Within r2SCAN meta-GGA, tetragonal MnCuAl (I4mm, #107) is found to have a net magnetization of 0.00 μB per atom.
Within r2SCAN meta-GGA, orthorhombic lanthanum tungsten nitride (C2221, #20) is found to have a net magnetization of 0.00 μB per atom.